* Na2CuAsS4 (I-4): r2SCAN cell volume per atom 22.1 A^3/atom
* MgSe (P6<sub>3</sub>/m, #176): r2SCAN+rVV10 C<sub>11</sub> 49.0 GPa, C<sub>12</sub> 27.4 GPa, C<sub>13</sub> 31.3 GPa, C<sub>33</sub> 63.2 GPa, C<sub>44</sub> 8.9 GPa
* CsBr<sub>2</sub> (I4/mmm, #139): r2SCAN+rVV10 Br–Br nearest-neighbor distance 2.50 angstrom, closest Cs–Br contact distance 3.57 angstrom
* ordered Ga<sub>0.5</sub>Al<sub>0.5</sub>Bi (R3m, #160): r2SCAN+rVV10 intensity reflection coefficient at 450 nm 39 %, intensity reflection coefficient at 550 nm 40 %, intensity reflection coefficient at 633 nm 43 %, intensity reflection coefficient at 650 nm 44 %
* Pu<sub>3</sub>TlBr<sub>8</sub> (R-3m, #166): r2SCAN+U Tl 6s electron count per atom (filled states) 2.0, centroid of the occupied Tl 6s PDOS (E<sub>F</sub> = 0) -6.15 eV, Tl 6p electron count per atom (filled states) 0.7, Pu 6d electron count per atom (filled states) 1.4, Pu 5f electron count per atom (filled states) 5.7, centroid of the occupied Pu 5f PDOS (E<sub>F</sub> = 0) -1.07 eV
* SrCrSn2F8 (Pmmm): HSE06 calculated smallest direct band-gap energy E<sub>g</sub>,dir 3.65 eV, calculated band gap with SOC 3.64 eV
* NpCeSr<sub>2</sub>P<sub>4</sub> (P2/m, #10): r2SCAN+rVV10 distance to the convex hull 11 meV per atom, cohesion energy 4.84 eV/atom, density 5.37 g/cc, formation energy with SOC -1.425 eV/atom
* In<sub>3</sub>AgY (I4mm, #107): r2SCAN density of states at the Fermi level 0.20 per eV per atom
* Cu<sub>2</sub>BaAs<sub>4</sub> (Fddd, #70): r2SCAN interband ε<sub>2</sub> averaged over 800–2500 nm 13
* Ni<sub>2</sub>Th (P6/mmm, #191): r2SCAN mean Bader atomic volume of thorium 22.0 Å3, mean Bader atomic volume of nickel 16.2 Å3
* PtMn<sub>2</sub>N (Pmmn, #59): r2SCAN formation energy per atom -0.56 eV/atom
* La6Au2C (P21/c): r2SCAN closest La–C contact distance 2.59 angstrom, closest La–Au contact distance 3.06 angstrom